[r2SCAN] lanthanum yttrium tin antimonide (La₂YSnSb) [Pmc2₁]: electronic density of states near the Fermi level (within about 0.2 eV) = 0.232 states/eV per atom
[AM05] As₃B₂Ga₂N [Amm2]: electronic density of states near the Fermi level (within about 0.2 eV) = 0.116 states/eV per atom
[LDA] intermetallic SrMgAg₂Ga₂ [P-3m1]: electronic density of states near the Fermi level (within about 0.2 eV) = 0.412 states/eV per atom
[WC] intermetallic FeTi₂Ga₂ [P4/mbm]: electronic density of states near the Fermi level (within about 0.2 eV) = 0.610 states/eV per atom, spin polarization around the Fermi energy = 1.51 %, largest local magnetic moment (spin contribution) = 1.554 μB
[LDA] intermetallic Sc₂AgGa₂ [P4/mbm]: electronic density of states near the Fermi level (within about 0.2 eV) = 0.675 states/eV per atom
[HSE06] intermetallic UMn₂ [Imma]: electronic density of states near the Fermi level (within about 0.2 eV) = 0.937 states/eV per atom
[WC] CaMgAu4 [F-43m]: electronic density of states near the Fermi level (within about 0.2 eV) = 0.540 states/eV per atom
[vdW-DF] intermetallic Mg₂Zr₂Mn [I4/mmm], under uniaxial strain of -2% in the [110] direction: electronic density of states near the Fermi level (within about 0.2 eV) = 0.774 states/eV per atom